First-principles data

We ran HSE06 on r2SCAN geometries on an O atom (bonded to 2 Ga and 1 Zn at 1.82 to 1.95 Å) in amorphous InGaZnO4 (cooled at 3 K/ps) (defect-free, quenched sample 5) (remark: such values missed their lab check; a learned potential made the glass) and found that its nuclear quadrupole coupling constant C_Q of ¹⁷O is 5.29 MHz.